Calculations on a Cd-for-In substitution (site 4 of 5) in In5Ga2As7 [No. 8] (substitution level 1/15) with vdW-DF3-opt2 (remark: doubtful: it includes the strain energy of another functional's geometry) yield a substitution energy of 0.71 eV.
Calculations on W substituting for Ag in AgAlO2 [P63/mmc] (1 in 8) with AM05 (remark: doubtful: it includes the strain energy of another functional's geometry) yield a substitution energy of 2.87 eV.